rhombohedral STeTi (space group R-3m), freestanding sheet, 3-layer slab by rVV10 → calculated band-gap energy 0.00 eV